First-principles data

## perovskite HoScO3
DFT-HSE06 results
remark: 4f moments left out
magnetic moment: 0.00 μB per atom